Simulation summary

We ran PET-OMAD-S (machine-learned potential) on orthorhombic Ti2TaMo3 (Cmm2, #35) and found that its lowest optical phonon frequency at Γ (imaginary shown as negative) is 34.63 cm⁻¹.